We ran TASK on O-vacancy defect near the interface of an amorphous Al2O3 film on amorphous InGaZn4O7 (layer: amorphous Al2O3, distance from interface 1: 0.2 Å, bonded atoms: 1 Al + 1 Ga + 2 Zn) (remark: one site in one model; shallow levels aren't counted; a nearby site is lower; a lower state of another sort isn't counted; a lower structure may be missing) and found that its stable charge state at the VBM of amorphous InGaZn4O7 is 2 e and its stable charge state with the Fermi level at the conduction band minimum of a-InGaZn4O7 is 0.00 e.
We ran HISS on O vacancy with added H near the amorphous HfO2/amorphous InGaZn4O7 interface (d_int = 6.7 Å (in a-InGaZn4O7, from interface #1)) (remark: one site in one model; shallow levels aren't counted; the passivant doesn't stay bonded at the defect; includes a wider rearrangement of the stack; its depth differs with its charge) and found that its stable charge state at the VBM of amorphous InGaZn4O7 is 3 e and its stable charge state with the Fermi level at the conduction band minimum of a-InGaZn4O7 is 1 e.